With r2SCAN, we obtain for Na3Ag2AuF6 (C2/m) a d_min(Ag–first shell) of 2.074 Å and a maximum first-shell Ag–neighbour separation r_max of 2.074 Å.